Computed values

crystal, symmetry, case, functional, remark, result
Si₂CN₄, Aea2, "+1% [010] uniaxial strain, lateral dimensions fixed", SevenNet-l3i5 (machine-learned potential), -, strain energy 1.715 meV atom⁻¹; σ_uniaxial (tensile > 0) 4.106 GPa
Ba₂HgSbBi, Cmc2₁, -1.5% equibiaxial strain in (001), SevenNet-l3i5 (machine-learned potential), -, strain energy 2.038 meV atom⁻¹; mean in-plane stress σ_∥ (positive = tensile) -0.539 GPa
Y₄PtAl₃, Pmm2, -1.5% equibiaxial strain in (010), MACE-MPA-0 (machine-learned potential), -, strain energy 2.779 meV atom⁻¹; mean in-plane stress σ_∥ (positive = tensile) -1.271 GPa
CrInTe4, P2/m, "-4.5% uniaxial strain along [010], other dimensions held", HSE06, doubtful, strain energy 17.19 meV atom⁻¹
Ni₂CoCuIn₂, P3m1, -3% equibiaxial strain in (0001), SevenNet-l3i5 (machine-learned potential), -, strain energy 20.49 meV atom⁻¹; mean in-plane stress σ_∥ (positive = tensile) -7.832 GPa
Fe3Cu4, R3, +3% biaxial strain in the (10-10) plane, PET-OMat-S (machine-learned potential), -, strain energy 14.54 meV atom⁻¹; mean in-plane stress σ_∥ (positive = tensile) 6.385 GPa
sodium indate (NaInO₂), R3̄m, -2.4% uniaxial deformation along [11̄00], PBEsol+D3, -, strain energy 4.423 meV atom⁻¹; σ_uniaxial (tensile > 0) -4.737 GPa
Y3RhAgPdGa3, P-6, +0.75% uniaxial strain along [11-20], CHGNet 0.3.0 (machine-learned potential), -, strain energy 0.065 meV atom⁻¹; σ_uniaxial (tensile > 0) 0.126 GPa
ilmenite-type ZnGeO3, R-3, +2.25% shear strain between [0001] and [1-100], rigid-ion Morse (force field), -, strain energy 0.864 meV atom⁻¹; shearing stress 1.245 GPa
Fe₆Ga₂N, P4/mmm, +2.4% equibiaxial strain in (001), r²SCAN, doubtful, strain energy 8.979 meV atom⁻¹; mean in-plane stress σ_∥ (positive = tensile) 4.241 GPa
Sb₄Se₃, R3̄m, -3% equibiaxial strain in (0001), HSE06+D3(BJ), -, strain energy 13.29 meV atom⁻¹; mean in-plane stress σ_∥ (positive = tensile) -2.797 GPa
Sc₅In₄Ge, P4/mmm, "under biaxial strain of +3% in the (110) plane, other dimensions fixed", PET-OMat-S (machine-learned potential), -, strain energy 17.21 meV atom⁻¹; mean in-plane stress σ_∥ (positive = tensile) 3.888 GPa
Ga₄Al₂PSb₅, P3m1, +0.75% uniaxial deformation along [11̄00], r²SCAN, -, strain energy 0.449 meV atom⁻¹; σ_uniaxial (tensile > 0) 0.726 GPa
C₃H₅N₉, P1̄, -1.5% equibiaxial strain in (001), rVV10, -, strain energy 0.771 meV atom⁻¹; mean in-plane stress σ_∥ (positive = tensile) -0.793 GPa
Ca₃Ag₄In₂, C2/m, +2.4% uniaxial deformation along [100], SevenNet-l3i5 (machine-learned potential), -, strain energy 1.570 meV atom⁻¹; σ_uniaxial (tensile > 0) 0.816 GPa
W₃MoCu₂Al₁₀, P4/mmm, "under biaxial strain of +1% in the (001) plane, other dimensions fixed", r²SCAN, -, strain energy 3.648 meV atom⁻¹; mean in-plane stress σ_∥ (positive = tensile) 4.053 GPa
Rb₂SbSeCl₅, I4mm, shear strain of +3.38% between the [110] and [001] directions, BEEF-vdW, -, strain energy 0.853 meV atom⁻¹; shearing stress 0.246 GPa
Heusler MnCo₂Si, -, -1% equibiaxial strain in (111), PET-OMat-S (machine-learned potential), -, strain energy 3.333 meV atom⁻¹; mean in-plane stress σ_∥ (positive = tensile) -4.763 GPa
Mg2Ni3Si, R-3m, -1% uniaxial strain along [0001], PET-MAD-S 1.6 (machine-learned potential), -, strain energy 1.043 meV atom⁻¹; σ_uniaxial (tensile > 0) -2.525 GPa
Pd₂AlSn, P2₁/c, -2.4% uniaxial deformation along [001], HSE06, doubtful, strain energy 3.571 meV atom⁻¹
Mn3CuAl4, Pmmm, +2.4% biaxial strain in the (001) plane, SevenNet-l3i5 (machine-learned potential), -, strain energy 10.55 meV atom⁻¹; mean in-plane stress σ_∥ (positive = tensile) 5.186 GPa
Ta₂WCo₉, R3m, +1.5% equibiaxial strain in (101̄0), MACE-MPA-0 (machine-learned potential), -, strain energy 7.065 meV atom⁻¹; mean in-plane stress σ_∥ (positive = tensile) 6.120 GPa
Y₈C₂BiPb₃, Amm2, +0.8% equibiaxial strain in (001), PET-MAD-S 1.6 (machine-learned potential), -, strain energy 1.576 meV atom⁻¹; mean in-plane stress σ_∥ (positive = tensile) 1.188 GPa
cubic MgTi₂O₄, -, +1.2% uniaxial deformation along [111], PET-OMAD-S (machine-learned potential), -, strain energy 0.384 meV atom⁻¹; σ_uniaxial (tensile > 0) 1.217 GPa
tantalum monoarsenide (TaAs), I4₁md, -2% uniaxial deformation along [100], r²SCAN+D3(BJ)-ATM, -, strain energy 4.397 meV atom⁻¹; σ_uniaxial (tensile > 0) -4.414 GPa
Ti₂SiGe, C2/m, -1% equibiaxial strain in (100), PET-OMat-S (machine-learned potential), -, strain energy 1.210 meV atom⁻¹; mean in-plane stress σ_∥ (positive = tensile) -1.325 GPa
LaPdSi₂, Cmcm, +0.75% equibiaxial strain in (001), HSE06, -, strain energy 1.127 meV atom⁻¹; mean in-plane stress σ_∥ (positive = tensile) 1.242 GPa
Sc2TiO5, Cmcm, +0.8% biaxial strain in the (001) plane, rigid-ion Morse (force field), -, strain energy 1.895 meV atom⁻¹; mean in-plane stress σ_∥ (positive = tensile) 2.951 GPa
C₄O₂Se₄, P2₁/c, "under biaxial strain of +1.5% in the (010) plane, other dimensions fixed", rVV10, -, strain energy 1.267 meV atom⁻¹; mean in-plane stress σ_∥ (positive = tensile) 0.668 GPa
Nb₃Co₂NiSi₃, P3m1, +1% uniaxial deformation along [0001], SevenNet-l3i5 (machine-learned potential), -, strain energy 0.259 meV atom⁻¹; σ_uniaxial (tensile > 0) 0.565 GPa
MgCd₂Hg₂Se₅, I4̄m2, "under biaxial strain of +1.6% in the (001) plane, other dimensions fixed", PET-OMAD-S (machine-learned potential), -, strain energy 4.474 meV atom⁻¹; mean in-plane stress σ_∥ (positive = tensile) 1.553 GPa
Y₄Hf₃, I4/mmm, +2% equibiaxial strain in (001), PBEsol, -, strain energy 4.116 meV atom⁻¹; mean in-plane stress σ_∥ (positive = tensile) 1.357 GPa